formula; system; method; remark; result
Re cluster with 5 atoms on a free-standing MoS2 single layer containing V_S at one in 16 top S sites; most stable configuration found, no reaction with the surface; DFT-PBEsol; "the same calculation in r2SCAN+rVV10 missed its lab check; rests on an intact structure that is metastable against reacting with the surface"; "formation energy per atom relative to the bulk metal 2.70 eV; Eb = (E_slab + n E_atom − E_cluster/slab)/n 6.09 eV"
5-atom Ru nanocluster on the CH3-capped Si(111) surface, one CH3 per top Si atom; most stable configuration found, no reaction with the surface; DFT-PBEsol; "the same calculation in r2SCAN+rVV10 missed its lab check; may include a change of the surface itself; an atom lies within the surface; the lowest form lies wholly beneath the top layer; the flat form isn't level"; "formation energy per atom relative to the bulk metal 0.38 eV; Eb = (E_slab + n E_atom − E_cluster/slab)/n 7.39 eV; E_frag (3 + 2 atoms, fragments adsorbed) 2.58 eV"
a 6-atom W cluster on bare monoclinic WO3(001); lowest form found, unreacted with the surface; rev-vdW-DF2; "the same calculation in r2SCAN+rVV10 missed its lab check; rests on an intact structure that is metastable against reacting with the surface"; "formation energy per atom relative to the bulk metal 2.04 eV; Eb = (E_slab + n E_atom − E_cluster/slab)/n 6.69 eV; E_frag (3 + 3 atoms, fragments adsorbed) 1.10 eV"
2-atom palladium nucleus on the clean RuO2(110) surface; most stable configuration found, no reaction with the surface; r²SCAN+rVV10; "this method missed its lab check; the slab's magnetism may be an artefact; this method wrongly makes the bulk metal magnetic"; formation energy per atom relative to the bulk metal 1.53 eV
cluster of 2 tantalum atoms on hydroxylated monoclinic HfO2(-111) with terminal and bridging OH densities of 2.3 and 2.3 per nm²; energetically lowest form found, including reactive binding to the surface; rev-vdW-DF2; "the same calculation in r2SCAN+rVV10 missed its lab check; it reacts with the surface, and a lower structure may well be missing"; "formation energy per atom relative to the bulk metal 2.73 eV; Eb = (E_slab + n E_atom − E_cluster/slab)/n 5.53 eV"
3-atom Pt cluster on β-Si3N4(10-10) with 4.5 NH2 and 4.5 NH per nm²; most stable configuration found, no reaction with the surface; DFT-PBEsol; "the same calculation in r2SCAN+rVV10 missed its lab check; may include a change of the surface itself"; formation energy per atom relative to the bulk metal 2.07 eV
a 3-atom Au cluster on TiN(111), with a full layer of F in the places of the next N; lowest form found, unreacted with the surface; DFT-PBEsol; "the same calculation in r2SCAN+rVV10 missed its lab check; rests on an intact structure that is metastable against reacting with the surface; an idealized termination"; "formation energy per atom relative to the bulk metal 2.19 eV; Eb = (E_slab + n E_atom − E_cluster/slab)/n 1.54 eV"
cluster of 3 Al atoms on the clean rutile TiO2(110) surface; most stable configuration found, no reaction with the surface; rev-vdW-DF2; "the same calculation in r2SCAN+rVV10 missed its lab check; an atom lies within the surface; the lowest form lies wholly beneath the top layer; depends on the slab's thickness"; "formation energy per atom relative to the bulk metal -0.94 eV; Eb = (E_slab + n E_atom − E_cluster/slab)/n 4.29 eV"
5-atom gold nucleus on the clean InP(110) surface; most stable configuration found, no reaction with the surface; DFT-PBEsol; "the same calculation in r2SCAN+rVV10 missed its lab check; may include a change of the surface itself; rests on an intact structure that is metastable against reacting with the surface; the flat form isn't level"; "formation energy per atom relative to the bulk metal 0.55 eV; Eb = (E_slab + n E_atom − E_cluster/slab)/n 3.18 eV; E_frag (3 + 2 atoms, fragments adsorbed) -0.02 eV"
a 6-atom Au cluster on α-cristobalite SiO2(101) with 2.4 OSiMe3 and 2.4 OH per nm²; lowest form found, unreacted with the surface; rev-vdW-DF2; "the same calculation in r2SCAN+rVV10 missed its lab check; may include a change of the surface itself; an atom lies within the surface"; "formation energy per atom relative to the bulk metal 1.21 eV; Eb = (E_slab + n E_atom − E_cluster/slab)/n 2.16 eV; E_frag (4 + 2 atoms, fragments adsorbed) 1.49 eV; E_frag (3 + 3 atoms, fragments adsorbed) 3.18 eV"